Calculated properties

Formula, Symmetry, System, Theory, Remark, Result
α-germanium, -, "V_Ge-F_i pair, at the measured lattice, charge -2, spin 1/2, about C1 symmetry, nucleus: Ge with 4 Ge at 2.46 to 2.54 Å, 5.61 Å from the atom with the most spin", DD-PBE0 on HSE06 geometries, probably depends on the cell's size; sensitive to the k-mesh, spin density integrated over the atom's Voronoi cell 0.057 electrons
V2GeC, P63/mmc, -, r2SCAN + Boltzmann transport with electron-phonon scattering, this method missed its lab check, "ρph along the a axis at 295 K 28.2 μΩ cm; electron-phonon resistivity at 295 K along [001] 30.7 μΩ cm; phonon-limited ρ (295 K, from direction-averaged σ) 29.0 μΩ cm; phonon-limited electron mean free path at 295 K, calculated as ρλ divided by the phonon-limited resistivity 3.94 nm"
"a-InGaZnO4, surface OH number density = 6.9 per nm²", -, "etch step *In + *OH + HI(g) → *In-I + H2O(g) (HI turning OH into H2O, with its I going to In), 1.16 nm² surface cell", HSE06-D3(BJ)//r2SCAN+rVV10, "not checked against measurements; a better way to the gas may need less; no saddle was found; one patch of a glass that a learned potential made; the barrier from the intact adsorbed state is unknown; the surface is metastable, as it has a lower form", overall barrier including desorption (largest rise from any state to a later one) 0.46 eV
isolated system of one neutral helium atom and one neutral arsenic atom, -, "lowest state identified, atoms colliding head-on, vs. initial relative kinetic energy", scalar-relativistic r2SCAN, not checked against measurements, minimum interatomic separation R_min in a collision at 1 eV 1.998 angstrom; minimum interatomic separation R_min in a collision at 3 eV 1.469 angstrom; minimum interatomic separation R_min in a collision at 10 eV 1.069 angstrom; minimum interatomic separation R_min in a collision at 30 eV 0.827 angstrom; minimum interatomic separation R_min in a collision at 100 eV 0.589 angstrom; minimum interatomic separation R_min in a collision at 300 eV 0.3882 angstrom
reaction COH* → OH* + C* on Ni/Si-terminated NiSi(010) (axes b < a < c), -, -, optB88-vdW//rev-vdW-DF2, not checked against measurements, reaction energy with each species adsorbed separately -1.22 eV
removal of one fluorine atom from an isolated NbOF3 molecule to leave NbOF2, -, -, r2SCAN-D4//ωB97X-D3(BJ), not checked against measurements, BDE(0 K) 6.30 eV
AgTe3, Im-3m, r2SCAN lattice parameters and atomic positions, PBEsol + Boltzmann transport with a constant relaxation time, "the same calculation in r2SCAN missed its lab check on Hall coefficients for a constant mean free path; without dispersion, so weakly bound layers or chains may lie too far apart; the lattice has imaginary phonons at 295 K in one or more functionals", ordinary low-field Hall coefficient RH at 295 K (negative for electrons) -1.67 ×10⁻¹⁰ m³/C
decomposition of adsorbed Al(acac)I2 to adsorbed Al(acac)I plus one I adatom on the Al/Rh termination of RhAl(110), -, acac: acetylacetonate, harmonic transition-state theory on r2SCAN+rVV10//rev-vdW-DF2, "the same calculation in rev-vdW-DF2 missed its lab check on barriers; the barrier may be too low, as DFT didn't follow the whole path", log10 of the reactive sticking probability at 300 °C 0.0
zinc blende aluminum arsenide, -, F_As center, G0W0 from r2SCAN + r2SCAN relaxation energies, not converged with the cell's size; not checked against measurements, (0/2+) thermodynamic transition level above the valence band edge 1.01 eV
the reaction HBr* → Br* + H* on Si-terminated Mo3Si(110), -, -, harmonic transition-state theory on r2SCAN+rVV10//rev-vdW-DF2, the same calculation in rev-vdW-DF2 missed its lab check on barriers, "log10 of the forward rate constant in s⁻¹ at 200 °C 12.2; log10 of the forward rate constant in s⁻¹ at 300 °C 12.2; log10 of the forward rate constant in s⁻¹ at 400 °C 12.2; log10 of the site-normalized backward rate constant in s⁻¹ at unit coverages, 300 °C 4.0; log10 of the reactive sticking probability at 300 °C -0.1"
Ag substituting for W in amorphous W36Si14N50, -, averaged over sites, r2SCAN, a learned potential made the glass, Ag Bader charge 0.14 e; atomic volume of Ag from Bader analysis 16.5 Å^3; Ag magnetic moment 0.0 μ_B; nearest-neighbour distance from Ag 2.23 angstrom
isolated system of one neutral calcium atom and one neutral zinc atom, -, "zero of energy at infinitely separated atoms, lowest electronic state obtained", scalar-relativistic r2SCAN, not checked against measurements, potential energy of interaction with the atoms 0.5 Å apart 1115.9 eV; potential energy of interaction with the atoms 0.6 Å apart 587.1 eV; potential energy of interaction with the atoms 0.7 Å apart 334.2 eV; potential energy of interaction with the atoms 0.8 Å apart 204.8 eV; potential energy of interaction with the atoms 0.9 Å apart 131.6 eV; potential energy of interaction with the atoms 1 Å apart 86.40 eV
SiH3SiH2SiH2 on Si-terminated TaSi2(10-12), -, -, rev-vdW-DF2, "some starts fell apart, so it may be short-lived", "nearest-neighbour distance from adsorbate Si to surface Si 2.31 angstrom; shortest Si-Ta distance (adsorbate Si, surface Ta) 2.71 angstrom; shortest H-Ta distance (adsorbate H, surface Ta) 1.91 angstrom; length of the longest Si-H bond within the adsorbed species 1.74 angstrom; d_max(Si-Si) within the adsorbate 2.37 angstrom"
gas-phase oxidative addition Pt(CH3)2(cod) + HI → PtH(CH3)2(cod)I, -, "cod: 1,5-cyclooctadiene", PW6B95-D3(BJ)//ωB97X-D3(BJ), the same calculation in ωB97M-V missed its lab check on activation energies, ΔH‡(298 K) relative to separated reactants on the singlet surface 40.3 kJ/mol
the reaction AlH2(acac)* → AlH2* + acac* on Al/Sc-terminated Al3Sc(111), -, acac: acetylacetonate, harmonic transition-state theory on r2SCAN+rVV10//rev-vdW-DF2, the same calculation in rev-vdW-DF2 missed its lab check on barriers, "log10 of the forward rate constant in s⁻¹ at 200 °C 9.8; log10 of the forward rate constant in s⁻¹ at 300 °C 10.4; log10 of the forward rate constant in s⁻¹ at 400 °C 10.8; log10 of the site-normalized backward rate constant in s⁻¹ at unit coverages, 300 °C 9.1; log10 of the reactive sticking probability at 300 °C 0.0"
diamond cubic silicon, -, "Au_Si-F_i pair, charge +1, spin 1/2, about Cs symmetry, nucleus: F with 1 Si at 1.62 Å, part of the defect, 3.19 Å from the atom with the most spin", PBEsol on HSE06 geometries, "rough, as it's sensitive to the k-mesh; in a test radical the isotropic part was over 25% off the all-electron value", isotropic ¹⁹F hyperfine coupling constant -4.21 MHz; b(¹⁹F) in A∥ = a + 2b 2.11 MHz
single Sb atom on freestanding pristine monolayer 1T-HfSe2, -, activated state for permeation through the membrane, r2SCAN+rVV10, -, E_def of the sheet 4.13 eV
"freestanding HfO2 membrane with (100) faces and 4 cation layers, derived from the tetragonal P42/nmc polymorph", -, "bare slab, Miller indices for a 3.6 × 3.6 × 5.2 Å cell", r2SCAN+rVV10, "not checked against measurements; the film left that phase as it relaxed, and what it became depends on the search", "effective coordination number in cation layer 1 from the surface, averaged over both faces 5.6; effective coordination number in cation layer 2 from the surface, averaged over both faces 6.5"
wurtzite zinc oxide, -, "H_i-H_i pair, charge 0, C3v symmetry, local vibrational mode: the 3rd highest of 3, mainly a rattling of the whole H2 molecule", r2SCAN, -, mode kinetic energy fraction on one of the two defect H atoms 0.41; fractional contribution to the mode's kinetic energy from the defect's other hydrogen atom 0.40; polar angle θ of the displacement relative to c (one H of the two in the defect) 1 °
aqueous oxidation of the Ge-Ge bond of GeH2(GeH3)-GeH3 (a cluster model of germanium) by H2O2 with HF, -, "microsolvated by 3 additional waters, 1 M etchant with its components preassociated, oxidation in a single step", r2SCAN-D4/SMD//B3LYP-D4, "this method missed its lab check; B3LYP-D4 and ωB97M-V disagree, so the saddle may be misplaced; ωB97M-V's barriers for Ge and SiGe are far above those from measured etch rates", Gibbs free energy barrier at 25 °C (largest rise from the reactants or any preceding minimum) 107.5 kJ/mol; log10 of the Eyring rate constant per bond (s⁻¹) at 25 °C and 1 M preassociated etchant -6.0
otherwise adsorbate-free InP(001) in the 2×4 mixed-dimer structure, -, "reaction H* + H* → H2(g) (recombinative desorption) at the two atoms of one dimer (In-H and P-H), 2.77 nm² surface cell", r2SCAN+rVV10, not checked against measurements, "reaction energy with products at infinite separation 0.35 eV; reaction energy ΔE before by-product desorption, products adsorbed 0.30 eV; desorption energy of the gas-phase product 0.06 eV"
clean RuAl(110) slab, -, "C atom (bonded to O and S, and to 2 Ru of the surface) of intact adsorbed COS, coverage = 1.00/nm2", PBEsol ΔSCF on r2SCAN+rVV10 geometries, "its lab check passed, but had no case like this; at best metastable, as a reacted form is lower", "C 1s core-level binding energy (CLBE, Fermi-level reference, aligned to one measured peak) 285.59 eV"
α-cristobalite SiO2(101) with 4.9 single silanols per nm², -, "etch step (*O)Si(OH)3 + H2O(g) → *OH + Si(OH)4(g) (H2O breaking the last Si-O back bond, with a neighbouring group of the surface as the proton's relay; once the site has reacted with 2 H2O), 1.63 nm² cell", RPBE//r2SCAN+rVV10, r2SCAN+rVV10 missed its lab check on barriers, energy barrier from the adsorbed reactants to the transition state 1.79 eV; ETS (relative to separated reactants) 1.44 eV; reverse activation energy relative to the adsorbed products 1.77 eV
bare Ru(0001), -, "reaction [C5HF6O2]* + HfCl4 → Cl* + [C5HF6O2]HfCl3* at a full inhibitor layer of hexafluoroacetylacetone (enol) (bound by Hhfac → C5HO2F6* + ½ H2; 2.5 per nm²), 1.57 nm² cell, gas at 10 Pa", transition-state theory on optB88-vdW//r2SCAN+rVV10, "not checked against measurements; from a constrained structure, not a true saddle; the top may be a constrained point on the way into the layer; with estimated vibrations", decadic logarithm of the rate coefficient in s⁻¹ for reaction out of the adsorbed state at 250 °C 3.3
asymmetric 40.5° grain boundary (5 -14 3)/(-5 -13 6) (Σ23) in bcc Ta, -, -, PBEsol, not checked against measurements, grain-boundary energy γGB 1.41 J m-2
gas-phase reaction AlHBr2 → AlBr2 + H, -, -, a collision-limit estimate on ωB97M(2)//PBE0-D3(BJ) with Lindemann falloff, not checked against measurements, "lg(k_upper / s⁻¹) at 300 °C, 100 Pa of N2 -18.5"
amorphous indium-zinc oxide (2:1 In:Zn), -, "In atom (neighbours O at 2.17, 2.17, 2.21, 2.21, 2.32 and 2.33 Å; H at 2.30 Å; nearest metal Zn at 3.21 Å; 2.3 Å from the defect) at interstitial H (charge 0; as H on metal; nearest metals Zn at 1.7 Å, In at 2.3 Å, Zn at 2.4 Å, Zn at 2.6 Å and In at 3.2 Å)", r2SCAN, a learned potential made the glass; the structure isn't a minimum in HSE06; this form is never the stable one in HSE06, l = 0 component of the spin population in the atom's PAW augmentation sphere -0.004 electrons; p contribution to the atom's net spin in its projector augmented-wave (PAW) sphere -0.002 electrons; d contribution to the atomic spin moment inside the PAW sphere 0.004 electrons
decomposition of adsorbed Ni(cyclo[C(CHCH3)CHCHCHCH]) to an adsorbed nickel atom and adsorbed cyclo[C(CHCH3)CHCHCHCH] on the NiAl(110) surface terminated by both aluminum and nickel, -, -, rev-vdW-DF2, this method puts whole depositions too far uphill, reaction energy with each species adsorbed separately 1.04 eV
an isolated pair of neutral Ta and Tl atoms, -, "lowest electronic state found, spin-unrestricted", scalar-relativistic r2SCAN, -, Nα − Nβ at R = 2 Å 6; Nα − Nβ at R = 2.2 Å 6; Nα − Nβ at R = 2.4 Å 6; Nα − Nβ at R = 2.6 Å 4
a Si dangling bond (backed by two Si and one Ge) near the interface of SiO2 on Si0.5Ge0.5(001) strained to Si, -, "0.8 Å into the Si0.5Ge0.5 from interface 2, total charge 0, reaction: Si• + H2O → Si-OH + H", r2SCAN, "one path at one site in one model; the released atom ends up bonded, not free; only H's modes are counted; not checked against measurements", "zero-point energy contribution to the forward reaction barrier for hydrogen (¹H) -0.228 eV; ΔZPE of the forward barrier for D -0.161 eV; zero-point correction to the reverse barrier with hydrogen -0.110 eV; change in reverse barrier height due to zero-point energy, D case -0.078 eV; ΔZPE of reaction for H -0.118 eV; zero-point energy contribution to ΔE of reaction, with deuterium -0.084 eV"
clean Cu(111), -, "reaction [C6H6N]* + Ru(EtCp)2 → EtCp* + [C6H6N]Ru(EtCp) (Ru(EtCp)2 = bis(ethylcyclopentadienyl)ruthenium) at a full inhibitor layer of aniline (bound by aniline → C6H6N* + ½ H2; 5.4 per nm²), 1.48 nm² supercell", rev-vdW-DF2//r2SCAN+rVV10, "not checked against measurements; a surface atom is drawn up, over an unknown barrier; from a constrained structure, not a true saddle", apparent activation energy relative to the separated reactants 2.62 eV; Ea from the adsorbed state 3.04 eV
extra Ca atom in organosilicate glass (SiCOH) with one methyl group to three Si, -, "charge 0 e, most stable site in each amorphous cell, cell-averaged", r2SCAN, this method missed its lab check; the glass is a bond-switching model, nearest-neighbour distance from Ca 2.11 angstrom